Compound & Space group & Theory & Result \\
\hline
CoNi2V & No. 123 & DFT-r2SCAN & 3d orbital population per V atom (occupied states) 3.9; normalized first moment of the occupied V 3d projected density of states about EF -2.92 eV; 3d orbital population per Co atom (occupied states) 7.9; normalized first moment of the occupied Co 3d projected density of states about EF -2.43 eV; 3d orbital population per Ni atom (occupied states) 8.8; normalized first moment of the occupied Ni 3d projected density of states about EF -2.53 eV \\
Cl6Cs2FePb & No. 71 & r2SCAN+U+rVV10 & hole mass along the a-axis 15 mₑ; c-axis hole effective mass 21 mₑ; effective mass of holes in the b direction 42 mₑ \\
Ni12P7Sr2 & No. 174 & DFT-r2SCAN & Sr 4d PDOS at EF (states/eV/Sr atom) 0.43; Ni 3d PDOS at EF (states/eV/Ni atom) 0.81; P 3p PDOS at EF (states/eV/P atom) 0.46 \\
K4S8TiU3 & No. 166 & r2SCAN+rVV10 & normalized first moment of the occupied Ti 3d projected density of states about EF -1.93 eV; 3p orbital population per S atom (occupied states) 4.7; normalized first moment of the occupied S 3p projected density of states about EF -3.92 eV \\